{"formula": "zinc-blende InAs", "sg": "F-43m", "case": "+2.4% biaxial strain in the (111) plane", "xc": "DFT-PBEsol", "lowest optical phonon frequency at Γ (imaginary shown as negative) [1/cm]": 197.7}
{"formula": "trigonal Te", "sg": "P3121", "case": "at 1.5 GPa", "xc": "DFT (LDA)", "lowest optical phonon frequency at Γ (imaginary shown as negative) [1/cm]": 80.03}